Calculations on Ti4SnGeO12 (space group C222) with hybrid DFT (HSE06) (remark: doubtful: it includes the strain energy of another functional's geometry) yield an energy relative to the composition-weighted average of Ti$_2$SnO$_6$ and Ti$_2$GeO$_6$ in their C222 forms of 2.324 meV atom⁻¹.